{"compound": "TiZnAl2", "space_group": "No. 123", "method": "DFT (r2SCAN)", "electrical resistivity due to phonon scattering at 300 K in the direction of highest conductivity, calculated with r²SCAN [micro-ohm cm]": 5.95, "ratio of the largest to the smallest principal resistivity calculated with r2SCAN": 1.2, "Ziman resistivity ρe-ph at T = 77 K (r²SCAN) [micro-ohm cm]": 0.52, "temperature coefficient of the phonon-limited resistivity at 300 K in r2SCAN [% per K]": 0.41, "Drude relaxation time at 300 K (r2SCAN) [fs]": 27.5, "r2SCAN plasma frequency [eV]": 5.15}
{"compound": "CoNiBe2", "space_group": "Fm-3m", "method": "DFT (r2SCAN)", "electrical resistivity due to phonon scattering at 300 K in the direction of highest conductivity, calculated with r²SCAN [micro-ohm cm]": 3.40, "ratio of the largest to the smallest principal resistivity calculated with r2SCAN": 1, "Ziman resistivity ρe-ph at T = 77 K (r²SCAN) [micro-ohm cm]": 0.25, "temperature coefficient of the phonon-limited resistivity at 300 K in r2SCAN [% per K]": 0.446, "Drude relaxation time at 300 K (r2SCAN) [fs]": 39.2, "r2SCAN plasma frequency [eV]": 6.06}